Calculated properties

A Ga atom (bonded to 4 O; 2.73 Å from the defect) at an O vacancy (charge +2; the missing O was bonded to 1 In, 1 Ga and 1 Zn; nearest metals Zn at 2.4 Å, In at 2.5 Å, Ga at 2.7 Å, Zn at 3.0 Å and In at 3.2 Å) in reduced-density amorphous InGaZnO4 (ρ = 5.53 g cm⁻³) was studied in DFT-r2SCAN (remark: such values missed their lab check; a learned potential made the glass), where its quadrupole coupling C_Q of ⁷¹Ga equals 19.9 MHz and its field-gradient asymmetry η equals 0.78.